cubic Pb2AlNbO6 in Fm-3m, lattice parameters set to Ba2AlNbO6 values
functional: HSE06
theoretical minimum direct energy gap: 3.788 eV
hole effective mass m_h* harmonically averaged over directions: 0.448 m_e
polycrystalline shear modulus in the Voigt-Reuss-Hill approximation: 82.16 GPa
Hill-averaged Young's modulus: 209.2 GPa
elastic stiffness constant C11: 225.5 GPa
elastic stiffness constant C12: 118.2 GPa